Calculated properties

crystal; symmetry; case; theory; remark; result
α-quartz silica; -; P_Si–Sn_Si, lowest-energy configuration for each charge state; r2SCAN; not checked against measurements; "relaxation volume of the defect with charge +1, electron chemical potential at the VBM 3.0 Å3; relaxation volume ΔV_rel of the +1 charge state, Fermi energy at the conduction band edge 17.9 Å3; gradient of formation energy against tensile biaxial strain, (001) plane, charge +1, p-type limit (EF at VBM) 3 meV/%; strain sensitivity of the defect formation energy under [100] uniaxial tensile stress, signed minimum over orientations (q = +1, Fermi level at VBM) -29 meV/%; upper limit over orientations of the formation energy vs. tensile strain slope, uniaxial stress along [100], charge +1, Fermi energy at the valence band edge 40 meV/%"
SiHOC(CF3)(CHC(CF3)(O))(ads) → SiOC(CF3)(CHC(CF3)(O))(ads) + H(ads) on Cu(111); -; -; optB88-vdW//rev-vdW-DF2; not checked against measurements; ΔE_rxn (species adsorbed separately) 0.28 eV
zinc-blende gallium arsenide; -; Sn_Ga–V_As, charge +1, spin 1/2, about Cs symmetry, nucleus: Sn with 3 As at 2.71 to 2.73 Å, part of the defect, 3.32 Å from the atom with the most spin; PBEsol on HSE06 geometries; "this charge is never the stable one; the isotropic part lacks core polarization"; "isotropic ¹¹⁹Sn hyperfine coupling constant A_iso -2151 MHz; ¹¹⁹Sn dipolar hyperfine coupling T (A∥ = a_iso + 2T) -32.2 MHz"
3C-silicon carbide; -; Fe_C center, charge state +3, 3 unpaired electrons, off-site Fe resembling a vacancy-interstitial pair, free-carrier scattering neglected, defect concentration 1 × 10²⁰ cm⁻³; PBEsol (partly with r²SCAN force constants) + T-matrix and Boltzmann transport; "the same calculation in r2SCAN missed its lab check on dopants that give free carriers; the defect's scattering is probably a little low; leaves out scattering by the defect's spin or reorientation; may not be converged in the phonon mesh; from a small supercell, whose images affect the defect strongly"; κL (300 K, defect IFC perturbation only) 182 W m-1 K-1
Si in place of C close to the boundary between the Al2O3 film and the 4H-SiC(0001) substrate; -; C-face 4H-SiC (000-1) with Al2O3, interface 2, site 0.5 Å inside the 4H-SiC bonded to 1 O atoms and 3 Si atoms; TASK; "one site in one model; one charge is only metastable; not converged with the cell's size; the same calculation in HSE06 missed its lab check"; (+2/+1) charge transition level above the VBM of 4H-SiC -0.08 eV
GaAs (F-43m) with Ca on 1.56% of the Ga sites (3.4×10²⁰ cm⁻³); -; periodic array of neutral dopants, at the undoped r2SCAN lattice, no spin-orbit coupling; TASK on r²SCAN geometries; the same calculation in HSE06 missed its lab check; "increase in the optical absorption threshold energy 0.223 eV; optical (conductivity) effective mass of holes 0.530 m_0; intraband plasma frequency 0.945 eV"
amorphous indium gallium zinc oxide with an atomic ratio of In:Ga:Zn = 3:1:1; -; "In atom (bonded to 4 O; 3.89 Å from the defect) at interstitial H (charge -1; as a hydroxyl; nearest metals Zn at 2.4 Å, In at 2.6 Å, Ga at 2.6 Å, In at 2.7 Å and In at 2.9 Å)"; r2SCAN; "not checked against measurements; a learned potential made the glass; metals trap two of the electrons, and in HSE06 such forms are almost never as stable as charge +1; includes a lasting rearrangement of the glass; without the cell's charged background, about 0.2 eV higher per unit of positive charge; with the core hole its sign may differ"; "ΔEB(In 1s, initial state) with respect to the pristine-film In average 0.10 eV; initial-state In 1s core-level binding energy shift relative to the same atom in the defect-free structure -0.11 eV"
hafnon (hafnium silicate); -; Sb_i center, lowest-energy state along the hop path; r2SCAN; "a rival form or path lies close; not checked against measurements"; "relaxation volume of the defect with charge -1, electron chemical potential at the VBM 23.3 Å3; relaxation volume ΔV_rel of the -1 charge state, Fermi energy at the conduction band edge 19.4 Å3"
Ga-doped polar orthorhombic ZrO2 (Pca2₁) with Ga on 6.25% of cation sites and charge-compensating vacancies on 1.56% of O sites; -; film orientation (111), biaxial strain -1%, one Zr30Ga2O63 SQS, switching path: uniform, polar ↔ spacer layer swap; r²SCAN+rVV10; "not checked against measurements; the polar phase is strongly distorted"; "transition-state energy for polarization switching, relative to the initial polar state 20.8 meV per formula unit; E_reversed − E_initial (dopants fixed in place) 17.1 meV per formula unit; spontaneous polarization Ps (half the switched charge along c) 38.0 μC/cm²; out-of-plane spontaneous polarization 22.5 μC/cm²"
bare (110)-oriented Mo; -; band of the wag of H bonded to Mo and Si (one mode per cell) at the reacting site before the step SiH2* → SiH* + H* (earlier: SiH4 dissociates at its bond to H, then the fragment gives H to the face), in-plane cell area of 1.1 nm²; PBEsol; such values missed their lab check in r2SCAN+rVV10; band position (harmonic approximation) 261 1/cm
gas-phase abstraction process Al(CH3CH(CH3)O)(CH3)2 + O → Al(CH3C(CH3)O)(CH3)2 + OH; -; -; r²SCAN-D4//ωB97X-D3(BJ); "the same calculation in ωB97M-V missed its lab check on activation energies; the saddle lies below the separated products"; enthalpy of activation at 298 K (triplet pathway, from separated reactants) -188.7 kJ/mol
C_i near SiO2/4H-SiC on the polar (0001) and (0001̄) faces (model 3); -; 5.0 Å into amorphous SiO2 from interface 2 (C face, (000-1), of 4H-SiC), bonded to 1 O + 1 Si at charge +2 and to 1 O + 2 Si at charge -2; TASK; "one site in one model; shallow levels aren't counted; includes a wider rearrangement of the stack"; energetically favored charge state across the whole 4H-SiC bandgap 0.00 e
monoclinic Al7BN8; Cm, #8; bismuth-for-aluminum substitution, chemically ordered alloy, 4b position with a first shell of 4 N at a mean radius of 1.88 Å, growth most favourable to this defect, μ − μ_element = 0 eV for Bi and -2.23 eV for Al; r²SCAN with HSE06 band edges; "the host itself is unstable; the chemical potentials are unsure; not checked against measurements"; formation energy with the Fermi level at midgap 4.97 eV
3C-SiC (F-43m) with B on 1.56% of the Si sites (7.6×10²⁰ cm⁻³); -; periodic array of neutral dopants, at the undoped r2SCAN lattice, no spin-orbit coupling; r2SCAN; the same calculation in HSE06 missed its lab check; computed ΔEg on doping (host-like band edges) -0.033 eV
reaction RuCp2* → Ru(cyclo[CCHCHCHCH])(Cp)* + H* on Ru(10-15) precovered with 1.8 (Cp) per nm²; -; in-plane cell area 1.69 nm²; harmonic transition-state theory on r²SCAN+rVV10//rev-vdW-DF2; "the same calculation in rev-vdW-DF2 missed its lab check on clean surfaces' barriers; may be too fast, as any rise to the separated fragments isn't counted"; log10 γ (reaction probability per gas-phase collision with the surface, no blocking by the layer, 300 °C) 0.0
gaseous Ga2(C7H16NO2)2(Me)4 (C7H16NO2 has SMILES COCCNCC(C)(C)[O-]); -; derived from a hypothetical crystal (space group P-1, 2 formula units per primitive cell) with the packing of the Al analogue; rev-vdW-DF2; -; "dipole moment 0.48 D; mean r(Ga–O) 2.037 Å; mean r(Ga–C) 1.986 Å; mean r(Ga–N) 2.413 Å"
monoclinic HfO2(010) between TiN(001) electrodes; -; "O atom (bonded to 1 Si at 1.68 Å, 2 Hf at 2.18 to 2.26 Å and 1 Ti at 2.34 Å; bonded to the added Si; 2.3 Å into the monoclinic HfO2(010) from the electrode's outer plane) at Si on Hf's site (3.1 Å into the monoclinic HfO2(010) from the electrode's outer plane) in a stack"; r2SCAN; "one small model of the interface; the stack has a lower, rebuilt form; includes a wider rearrangement of the stack"; "q_Bader(O) in the ground state -1.57 e; change in the atom's electron count on creating its core hole, for bands within about 1 eV of the Fermi level -0.01"
InGaZnO4 with an amorphous structure; -; "O atom (neighbours Ga at 1.89 Å (which has 4 O), Zn at 1.91 Å (3 O), Zn at 2.09 Å (4 O), In at 2.33 Å (4 O); 3.5 Å from the defect) at an O vacancy holding one H (charge -1; as H on metal; the missing O was bonded to 3 In; nearest metals In at 1.7 Å, In at 1.8 Å, In at 2.2 Å, Zn at 3.1 Å and In at 3.2 Å)"; r²SCAN ΔSCF; "not checked against measurements; a learned potential made the glass; it may ionize in a larger cell; metals trap two of the electrons, and in HSE06 such forms are almost never as stable as charge +1; without the cell's charged background, about 0.2 eV higher per unit of positive charge"; O 1s core-level binding energy shift relative to the O average in the defect-free film 0.29 eV
α-Al2O3; R-3c; interstitial Ru, charge -1, spin 1/2, about C1 symmetry, nucleus: O with 4 Al at 1.88 to 2.11 Å and 1 Ru at 2.52 Å, 2.52 Å from the atom with the most spin; HSE06; this charge is never the stable one; l = 1 component of the spin population in the atom's PAW sphere 0.016 electrons
Nb adatom at a close-packed Ir(100) step; -; -; PBEsol; -; energy at the lower step edge relative to the terrace -0.379 eV
Fe_4 cluster on the clean GaN(10-10) surface; -; most stable 3D or vertical isomer; r²SCAN+rVV10; -; "shortest intracluster Fe–Fe distance 2.32 Å; d_min(N_surf) 1.96 Å; net Bader charge of the cluster 0.96 e; net Hirshfeld spin moment of the cluster 13.5 μB; cluster–support adhesion energy, E_adh (gas-phase cluster fixed in the adsorbed geometry as reference, positive for binding) 5.77 eV"
monoclinic hafnium oxide; P21/c; C_O–Sc_Hf, defect charge +1, O site with CN = 3, C1 point symmetry; PBEsol at r²SCAN's lattice; the ground state's spin is unsure; carbon–oxygen bond distance in the defect center 1.309 Å
molybdenite (molybdenum disulfide); P63/mmc; C_S–Re_Mo, 2H polytype, at the measured lattice, charge +1, Cs symmetry, local vibrational mode: the 2nd highest of 3, mainly a stretch of Re-C; HSE06; -; harmonic wavenumber ν̃ 639 1/cm
amorphous indium gallium zinc oxide with an atomic ratio of In:Ga:Zn = 2:1:3; -; "In atom (bonded to 6 O; to 5 O without the defect; 3.81 Å from the defect) at an O vacancy with one H 3.6 Å away (charge -1; as H on metal; the missing O was bonded to 1 In, 2 Ga and 1 Zn; the metals nearest to the vacant site are Ga at 1.3 Å, In at 1.7 Å, Zn at 2.7 Å, Ga at 3.1 Å and Zn at 3.3 Å)"; LAK on r²SCAN geometries; "such values missed their lab check, which had only other elements; a learned potential made the glass; metals trap two of the electrons, and in HSE06 such forms are almost never as stable as charge +1"; C_Q(¹¹⁵In) 170 MHz
a-InGaO (In:Ga = 1:2); -; "O atom (bonded to 4 Ga; 2.47 Å from the defect) at an O vacancy with one H 3.6 Å away (charge -1; as H on metal; the missing O was bonded to 1 In and 2 Ga; the metals nearest to the vacant site are In at 1.5 Å, Ga at 1.7 Å, In at 2.5 Å, Ga at 3.0 Å and Ga at 3.3 Å)"; LAK on r²SCAN geometries; "such values missed their lab check; a learned potential made the glass; metals trap two of the electrons, and in HSE06 such forms are almost never as stable as charge +1"; ¹⁷O C_Q -3.30 MHz
O at an interstitial site in amorphous In-Ga-Zn oxide (In:Ga:Zn = 2:3:1 at. ratio); -; site that relaxes to a peroxide ion in charge state 0, with one O bonded to Ga at 1.90 Å and In at 2.16 Å and the second O to Ga at 1.94 Å and Zn at 2.18 Å; HSE06; "a learned potential made the glass; not checked against measurements, and a related check on crystals missed; a single hole may be bound too weakly; one site in one model; includes a lasting rearrangement of the glass"; "(0/−1) charge transition level below the CBM 0.92 eV; (−1/−2) charge transition level below the CBM 1.84 eV; (0/−1) charge transition level above the VBM 1.67 eV; (−1/−2) charge transition level above the VBM 0.76 eV"
InGaZnO4 (space group R3m) with 6.25% Ta substitution on the Zn sublattice (7.7×10²⁰ cm⁻³); -; crystalline, Ga and Zn in distinct layers, ordered neutral dopants, lattice constants fixed at pristine r2SCAN values, dopant site symmetry m, SOC neglected; LAK on r²SCAN geometries; the same calculation in HSE06 missed its lab check; "m*_opt ∥ c (undoped host, rigid bands, same n) 0.921 m_0; optical effective mass perpendicular to the c axis (undoped host, rigid bands, same electron concentration) 0.509 m_0"
hexagonal ZnO (P63mc) with P substituting for 6.25% of the Zn atoms (2.6×10²¹ cm⁻³); -; periodic charge-neutral dopants, lattice of the undoped crystal from r2SCAN, site point group m, no spin-orbit coupling; r2SCAN; not checked against measurements; "zone-folding-corrected Fermi velocity ratio vF(doped)/vF(undoped band) 0.88; unfolded spectral weight at the Fermi wave vector kF 71 %; projection of the band onto P atoms at the Fermi surface 4.1 %; pre-doping band weight on the replaced atom at EF 2.6 %"
gaseous NHF; -; name: fluorohydridonitrogen; binary-encounter-Bethe (BEB) theory on G0W0 levels//ωB97X-D3(BJ); this method missed its lab check; peak total electron-impact ionisation cross-section 3.36 Å²
Ta4N3; I4/mmm; Cr_Ta center, NaCl-type lattice with ordered vacancies, most favourable of the nonequivalent sites; r2SCAN; -; "net Bader charge of chromium 1.22 e; Cr magnetic moment 2.51 μB; relaxation volume ΔV_rel -2.5 Å3; shortest chromium-nitrogen distance 2.11 Å"
IrO2; P42/mnm; Mg migration by the interstitial mechanism; optB86b-vdW on r²SCAN geometries; "not checked against measurements; a structure wasn't relaxed in its final electronic state"; solution energy at the highest saddle point, relative to bulk Mg -0.44 eV
reaction Rh(acac)(cod)* → Rh(cyclo[CH2CH2CHCHCH2CHCHCH])(acac)* + H* on Rh(211); -; acac: acetylacetonate, cod: 1,5-cyclooctadiene; RPBE//rev-vdW-DF2; -; "activation energy from the adsorbed reactant 0.50 eV; energy of the activated complex relative to the reactant in the gas phase 0.34 eV"